DFT results

Q: What does DFT-PBEsol give for neutral interstitial helium (He<sub>i</sub>) in Ga<sub>2</sub>Mn<sub>3</sub>Zn<sub>2</sub> in No. 12 (28-atom cell) (remark: doubtful: the result may have an error that comes from the set-up or the analysis)?
A: The largest spin moment on one atom is 2.985 μB.